{"formula": "BaAgPS₄", "sg": "I4̄", "xc": "MGGAC", "hole mass (harmonic mean over directions) [m_e]": 2.666, "median energy of the optical transitions [eV]": 7.317}
{"formula": "In₅AlP₅Sb", "sg": "Pmm2", "case": "+2% uniaxial strain along [100], other dimensions held", "xc": "DFT (r2SCAN)", "remark": "doubtful", "hole mass (harmonic mean over directions) [m_e]": 0.174}
{"formula": "K₆H₄ClF", "sg": "C2/m", "xc": "optB88-vdW", "remark": "doubtful", "hole mass (harmonic mean over directions) [m_e]": 3.266}
{"formula": "Li₂HAsS₄", "sg": "P1", "xc": "DFT (LDA)", "hole mass (harmonic mean over directions) [m_e]": 1.468}
{"formula": "Cs₂H₂SSe", "sg": "P1̄", "xc": "MGGAC", "hole mass (harmonic mean over directions) [m_e]": 1.374}
{"formula": "C₈H₄Cl₂N₂", "sg": "C2/c", "case": "at 1 GPa", "xc": "r2SCAN+D3(BJ)-ATM", "hole mass (harmonic mean over directions) [m_e]": 1.677}
{"formula": "Ga5Al3TeSe7", "sg": "P3m1", "case": "-2.25% biaxial strain in the (0001) plane", "xc": "r2SCAN+D3(BJ)", "hole mass (harmonic mean over directions) [m_e]": 0.267, "energy relative to the unstrained cell [meV/atom]": 10.53, "mean in-plane stress, positive in tension [GPa]": -2.978}
{"formula": "BaCaTi₂O₆", "sg": "Amm2", "case": "+1.5% biaxial strain in the (010) plane", "xc": "DFT (r2SCAN)", "hole mass (harmonic mean over directions) [m_e]": 1.374, "energy relative to the unstrained cell [meV/atom]": 4.762, "mean in-plane stress, positive in tension [GPa]": 4.368}
{"formula": "Ta₂SnO₆", "sg": "C2/c", "xc": "GLLB-SC", "hole mass (harmonic mean over directions) [m_e]": 1.327}
{"formula": "Mg2CdZn2Se5", "sg": "I-4m2", "case": "+3.6% uniaxial strain along [100]", "xc": "DFT-PBEsol", "hole mass (harmonic mean over directions) [m_e]": 0.354, "energy relative to the unstrained cell [meV/atom]": 5.150, "uniaxial stress, positive in tension [GPa]": 1.870}
{"formula": "LiSr₂AgO₄", "sg": "P4/mmm", "xc": "DFT (LDA)", "remark": "doubtful", "hole mass (harmonic mean over directions) [m_e]": 1.461}
{"formula": "PbGeAs₂O₈", "sg": "C2/m", "xc": "AM05", "remark": "doubtful", "hole mass (harmonic mean over directions) [m_e]": 1.855}
{"formula": "C₁₀H₂₄N₂O₄", "sg": "C2/m", "xc": "rVV10", "remark": "doubtful", "hole mass (harmonic mean over directions) [m_e]": 4.130}
{"formula": "C₁₂F₈N₄S₂", "sg": "C2/m", "xc": "r2SCAN+rVV10", "hole mass (harmonic mean over directions) [m_e]": 1.381}
{"formula": "C6H4BCl3N2Se", "sg": "C2/m", "case": "at 1.5 GPa", "xc": "HISS", "remark": "doubtful", "hole mass (harmonic mean over directions) [m_e]": 1.772}
{"formula": "C₂F₃N", "sg": "Cmc2₁", "case": "at 3 GPa", "xc": "DFT (LDA)", "remark": "doubtful", "hole mass (harmonic mean over directions) [m_e]": 4.142}